Computed values

| Compound | System | Theory | Remark | Result |
|---|---|---|---|---|
| reaction RuO(PhEt)* → Ru(PhEt)* + O* on Ru(10-11) | PhEt: ethylbenzene | rev-vdW-DF2 | this method missed its lab check | forward barrier Ea,fwd, referenced to the adsorbed reactant 0.38 eV |
| reaction cyclo[CH(Si)CHCHCHCH]* → (Cp)* + Si* on Sc/Si-terminated ScSi(010) (axes c < a < b) | - | optB88-vdW//rev-vdW-DF2 | the same calculation in rev-vdW-DF2 missed its lab check; the saddle has no imaginary mode on a rigid slab | forward barrier Ea,fwd, referenced to the adsorbed reactant 0.22 eV |
| CH3CH(CH3)CH3* → CH3C(CH3)CH3* + H* on N/Ti-terminated TiN(100) | - | optB88-vdW//rev-vdW-DF2 | the same calculation in rev-vdW-DF2 missed its lab check | forward barrier Ea,fwd, referenced to the adsorbed reactant 1.62 eV; transition-state energy relative to the gas-phase reactant 1.10 eV |
| Cl loss from MoO2Cl2* to give MoO2Cl* and Cl* on the Si-terminated (112) facet of tetragonal-phase MoSi2 already covered by 4.8 Cl adatoms per nm² | A = 1.24 nm² | r2SCAN+rVV10//rev-vdW-DF2 | the same calculation in rev-vdW-DF2 missed its lab check on clean surfaces' barriers; the surface itself rearranges; the layer rearranges into a higher form than its reference, and a lower one may exist | forward barrier Ea,fwd, referenced to the adsorbed reactant 0.00 eV; transition-state energy relative to the gas-phase reactant -1.81 eV; ΔETS relative to the clean surface (gas-phase reference for both) 1.46 eV |
| reaction Al(CH3CH(CH2)CH3)* → Al* + CH3CH(CH2)CH3* on Al/Co-terminated CoAl(110) | - | RPBE//rev-vdW-DF2 | - | forward barrier Ea,fwd, referenced to the adsorbed reactant 1.74 eV |
| Pt(CH2CHCH2)2* ⟶ Pt(CH2CHCH2)(CH2CHCH)* + H* at the Si-terminated (011) facet of PtSi (lattice constants b < a < c) | - | rev-vdW-DF2 | this method missed its lab check; the barrier may be too low, as DFT didn't follow the whole path | forward barrier Ea,fwd, referenced to the adsorbed reactant 0.97 eV; transition-state energy relative to the gas-phase reactant -2.91 eV |
| the reaction (CH3)3CN* → CH3C(CH2)(CH3)N* + H* on Mo(110) precovered with 7.1 Cl per nm² | 1.12 nm² cell | RPBE//rev-vdW-DF2 | the layer rearranges into a higher form than its reference, and a lower one may exist | forward barrier Ea,fwd, referenced to the adsorbed reactant 1.11 eV; reverse reaction barrier with respect to separately adsorbed products 0.42 eV; ΔETS relative to the clean surface (gas-phase reference for both) 2.02 eV |
| cleavage of hydrogen from surface-bound Si3H8, with SiH3SiH2SiH2 and H both staying adsorbed, on NiSi2(111) terminated by silicon | - | r2SCAN+rVV10//rev-vdW-DF2 | the same calculation in rev-vdW-DF2 missed its lab check | forward barrier Ea,fwd, referenced to the adsorbed reactant 0.71 eV; transition-state energy relative to the gas-phase reactant 0.20 eV |
| the reaction AlHCl* → AlCl* + H* on Al/Sc-terminated Al3Sc(111) | - | r2SCAN+rVV10//rev-vdW-DF2 | the same calculation in rev-vdW-DF2 missed its lab check | forward barrier Ea,fwd, referenced to the adsorbed reactant 0.33 eV |
| cleavage of iodine from surface-bound SiHI, with SiH and I both staying adsorbed, on Mo3Si(110) terminated by silicon | - | rev-vdW-DF2 | this method missed its lab check | forward barrier Ea,fwd, referenced to the adsorbed reactant 0.06 eV |
| CH2CHCH(a) → C2H2(a) + CH2(a) on the copper (111) surface | - | rev-vdW-DF2 | this method missed its lab check | forward barrier Ea,fwd, referenced to the adsorbed reactant 1.49 eV |
| the reaction Ir(CH2CHCHCH2)* → Ir* + CH2CHCHCH2* on Ir(111) | - | optB88-vdW//rev-vdW-DF2 | the same calculation in rev-vdW-DF2 missed its lab check | forward barrier Ea,fwd, referenced to the adsorbed reactant 1.10 eV |
| the reaction Rh(Me-amd)(CO)2* → Rh(CH3NC(CH3)NCH2)(CO)2* + H* on Al/Rh-terminated RhAl(110) | Me-amd: N,N'-dimethylacetamidinate | RPBE//rev-vdW-DF2 | - | forward barrier Ea,fwd, referenced to the adsorbed reactant 0.77 eV; transition-state energy relative to the gas-phase reactant -0.23 eV |
| CH3NH2(a) → CH3(a) + NH2(a) on the rhodium (111) surface | - | r2SCAN+rVV10//rev-vdW-DF2 | the same calculation in rev-vdW-DF2 missed its lab check; the slab's lower magnetic state isn't used | forward barrier Ea,fwd, referenced to the adsorbed reactant 2.08 eV; transition-state energy relative to the gas-phase reactant 0.58 eV |
| (CH3)3CN(ads) → CH3C(CH3)CH3(ads) + N(ads) on Si-terminated tetragonal WSi2(112) | - | RPBE//rev-vdW-DF2 | the saddle is mainly another motion than the bond's breaking | forward barrier Ea,fwd, referenced to the adsorbed reactant 1.05 eV |
| decomposition of Si2* to 2 Si* on Al-terminated Al3Ta(110) | - | rev-vdW-DF2 | this method missed its lab check; the top lies below the separated reactants or products | forward barrier Ea,fwd, referenced to the adsorbed reactant 0.71 eV |